Ba3 O9 W2 (R$\bar{3}$c) / r²SCAN shifted to the HSE06 gap / n$_{o}$(589 nm): 2.11 / refractive index along the c axis at 589 nm: 2.00
C18H30CoN8O10 (P-1) / r²SCAN+rVV10 / depth of the other spin channel's band edge below the valence band maximum: 0.40 eV / absolute difference between majority- and minority-spin CBM energies: 0.07 eV
Cs3Mn4P12O36 (Cm) / r²SCAN+U / avg. Bader vol. (Cs): 36.9 Å³ / avg. Bader vol. (Mn): 9.5 Å³ / avg. Bader vol. (P): 2.9 Å³ / avg. Bader vol. (O): 16.7 Å³
V5W2Ir (I4/mmm) / r2SCAN meta-GGA / reflectance (λ = 450 nm): 55 % / reflectance (λ = 550 nm): 59 % / reflectance (λ = 633 nm): 63 % / reflectance (λ = 650 nm): 63 %